When the Pt-C pair (Pt_Si–Cᵢ) in diamond cubic Si (charge -1, spin 1/2, about Cs symmetry, nucleus: Si with 4 Si at 2.34 to 2.36 Å, 5.27 Å from the atom with the most spin, mean of 2 alike) is calculated with PBEsol on HSE06 geometries (remark: another electronic state than HSE06's; the isotropic part lacks core polarization), the isotropic ²⁹Si hyperfine coupling a is -1.59 MHz and the axial ²⁹Si hyperfine coupling b (A∥ = a + 2b) is -0.80 MHz.

When the B-C pair (B_Si–Cᵢ) in 4H-SiC (4H polytype, charge 0, spin 1/2, on the hexagonal site of Si, about Cs symmetry, nucleus: Si with 4 C at 1.87 to 1.94 Å, 2.94 Å from the atom with the most spin, mean of 2 alike) is calculated with r2SCAN on HSE06 geometries (remark: the isotropic part lacks core polarization), the isotropic ²⁹Si hyperfine coupling a is -89.7 MHz and the axial ²⁹Si hyperfine coupling b (A∥ = a + 2b) is -5.55 MHz.

When the O-vacancy pair (O_N–V_N) in β-Si₃N₄ (No. 176) (charge +1, spin 1/2, on the N site with 3 Si at a mean 1.73 Å and the N site with 3 Si at a mean 1.74 Å, about Cs symmetry, nucleus: Si with 2 N at 1.76 Å, with the most spin) is calculated with r2SCAN on HSE06 geometries (remark: this charge is never the stable one; the isotropic part lacks core polarization), the isotropic ²⁹Si hyperfine coupling a is 20.0 MHz and the axial ²⁹Si hyperfine coupling b (A∥ = a + 2b) is -31.3 MHz.